Calculated properties

compound  space group  system  theory  remark  CBM effective mass [m_0]
Mg2CdZn5O8  R3m  -  DFT-PBE  -  0.19
sodium hexafluoroantimonate (NaSbF6)  Fm-3m  -  AM05  -  1.01
In6GaP7  R3m  -  DFT-PBEsol  -  0.06
Zr2Se3S  -  two-dimensional (2D) nanosheet, biaxial in-plane strain ε = -1.5%  MS2  -  0.37
La2YAlO6  P3m1  -  SCAN  -  0.63
Zn2SeTe  P3m1  -  DFT-PBE  -  0.08
CsCl-type CsH  Pm-3m  +2.25% shear strain between [110] and [001]  PBE+D3(BJ)  doubtful  0.39
BaSrZr2O6  P4/mmm  +3.6% biaxial strain in the (001) plane, other dimensions held  DFT (LDA)  -  0.50